Computed values

According to PET-OMat-S+D3(BJ) (machine-learned potential), an I-for-S substitution in tungsten(IV) sulfide in No. 194 (1 in 16) has a ΔE<sub>sub</sub> of 1.75 eV.

At the MACE-MPA-0 (machine-learned potential) level, a neutral Mo vacancy defect in MoW in No. 67 (under -1.6% of biaxial strain in the (001) plane ({110} on the underlying cubic axes), 36-atom cell, W-rich) shows an energy of formation of 2.90 eV.

At the DFT-PBE level, a Ge-for-Al substitution in AlInO<sub>3</sub> in No. 161 (1 in 8) shows a unit-cell parameter a of 5.229 Å, a lattice parameter c of 13.54 Å, an average bond length at the dopant site (6 nearest neighbors) of 1.956 Å and a ΔV/V (per-atom volumes) of 1.369 %.

According to DFT (LDA), the (010) Al<sub>2</sub>RuN<sub>3</sub> surface in No. 59 (4.2 Å film) has an electronic DOS in a window of about ±0.2 eV centered on the Fermi energy of 0.393 states/eV per atom.

At the SevenNet-0 (machine-learned potential) level, a neutral Mg-on-Zn antisite (site 1 of 2) in Zn<sub>3</sub>MgO<sub>4</sub> in No. 121 (under +2.4% of biaxial strain in the (001) plane, 32-atom cell, from the pure elements) shows an energy of formation of -2.38 eV.

According to PET-OMat-S (machine-learned potential), AlPtCoTi in No. 47 (remark: doubtful: it relaxed to a cell whose proportions differ from the given one's by over 8%) has a bulk modulus B of 172 GPa.

According to DFT-PBEsol, the (010) GeSiN<sub>2</sub>O surface in No. 8 (9.0 Å film) has an E<sub>vac</sub> − E<sub>VBM</sub> of 6.61 eV.

According to DFT-PBE, a (100) film of tantalum trialuminide (about 8 Å thick, with Cu for the outermost Al) has a mean nearest-neighbor separation of 2.621 Å, a thickness between the outermost atoms of 5.540 Å and a minimum distance d<sub>min</sub> from a substitution site to any atom in the rest of the slab of 2.601 Å.

At the DFT-PBEsol level, the (10-10) CuMn surface in No. 166 (4.2 Å film) (remark: doubtful) shows a mean nearest-neighbor separation of 2.313 Å, a slab thickness d between the centres of the outermost atoms of 3.497 Å and a min. internuclear distance of 2.191 Å.

At the DFT (LDA) level, InAl<sub>3</sub>O<sub>6</sub> in No. 146 (remark: doubtful) shows a hole effective mass (harmonic mean over directions) of 2.481 m0.

At the revPBE level, zinc-blende gallium bismide in No. 216 shows an electronic DOS in a window of about ±0.2 eV centered on the Fermi energy of 0.085 states/eV per atom.

According to DFT (LDA), a neutral Al vacancy (next to 10 Al and 2 Co) in CoAl5 in P2/m (36-atom cell) has an electronic DOS in a window of about ±0.4 eV centered on the Fermi energy of 0.440 states/eV per atom.

At the PET-OMAD-S (machine-learned potential) level, AgAu<sub>6</sub> in No. 12 shows a minimum optical phonon frequency ω<sub>min</sub> at the Γ point (imaginary modes negative) of 57.63 cm-1.

According to DFT-PBEsol, the (010) TiGeSi surface in No. 43 (4.3 Å film) has a surface energy σ of 1.77 J m⁻².

According to DFT-PBE, a sheet of gallium monotelluride (under +2.4% of biaxial strain in its plane) has an E<sub>vac</sub> − E<sub>VBM</sub> of 5.25 eV.

At the PET-OMat-S (machine-learned potential) level, Ti2CrN3 in Immm shows an average volume per atom of 9.3 Å^3/atom.

At the PBE0@PBE level, the (010) Sn<sub>2</sub>MgO<sub>3</sub> surface in No. 11 (6.0 Å film) shows a conduction band minimum below the vacuum level of 2.62 eV.

At the DFT (LDA) level, the (110) indium monoantimonide-I surface (4.6 Å film) shows a mean nearest-neighbor separation of 2.758 Å, a slab thickness d between the centres of the outermost atoms of 2.920 Å and a min. internuclear distance of 2.758 Å.

At the GW (G₀W₀@PBE) level, Nb<sub>2</sub>LiNaO<sub>6</sub> in No. 146 shows a calculated band gap of 4.62 eV.

According to DFT-PBE, the (100) surface of Ti2BC in P21/m (4.4 Å film) has an E<sub>vac</sub> − E<sub>F</sub> of 3.17 eV.

At the DFT-PBEsol level, the (110) CoFeBeSi surface in No. 216 (3.8 Å film) (remark: doubtful) shows an electronic DOS in a window of about ±0.2 eV centered on the Fermi energy of 1.518 states/eV per atom.

According to PBE+D3, the (001) orthorhombic lanthanum gallium oxide surface in No. 62 (8.3 Å film) has a calculated band gap of 2.67 eV. In the lab, bulk LaGaO3 (orthorhombic perovskite, Pnma) shows a band gap of 4.4 eV.

According to DFT-PBE, the (100) surface of TiVO4 in Cmmm (12.9 Å film) (remark: doubtful: it includes the strain energy of another functional's geometry) has a surface energy σ of 0.22 J m⁻².

According to DFT-PBEsol, a sheet of Bi<sub>5</sub>SbTe<sub>9</sub> has a conduction band minimum below the vacuum level of 4.42 eV.

According to PET-OMat-S (machine-learned potential), zirconium chloride in No. 13 (remark: doubtful: it includes the strain energy of another functional's geometry) has a formation energy from the elements of -2.02 eV/atom. In the lab, it shows a formation enthalpy of -230 kcal/mol, or -1.99 eV/atom (298 K).

According to DFT-PBE, a neutral S-on-W antisite (site 1 of 3) in MoW<sub>3</sub>S<sub>8</sub> in No. 25 (24-atom cell, from the pure elements) (remark: doubtful: it includes the strain energy of another functional's geometry) has an energy of formation of 6.11 eV.

According to DFT-PBE, the (11-20) surface of Al5P2As3 in R3m (6.0 Å film) has a surface energy σ of 0.81 J m⁻².

At the vdW-DF-C09 level, a sheet of SbGaSe<sub>2</sub>Te in No. 12 (1 layer) shows a cleavage energy E<sub>cl</sub> of 0.45 J m⁻².

According to DFT-PBE, the (100) surface of Al2SeS in Pmn21 (3.7 Å film) has an E<sub>vac</sub> − E<sub>VBM</sub> of 5.62 eV.

According to PBEsol0, a Ge-for-Si substitution (site 1 of 3) in SnSiC<sub>2</sub> in No. 156 (1 in 9) has a calculated largest E<sub>g</sub> near the Fermi energy of 2.224 eV and a calculated HOMO-LUMO gap of 2.224 eV.

At the DFT-PBEsol level, MnFe in P4/mmm (remark: doubtful) shows an average volume per atom of 10.2 Å^3/atom.

At the DFT-PBE level, NbCrC<sub>2</sub> in No. 187 shows a unit-cell parameter a of 2.903 Å, a lattice parameter c of 5.474 Å, a theoretical density of 7.024 g/cc, a mean nearest-neighbor separation of 2.119 Å and a min. internuclear distance of 2.072 Å.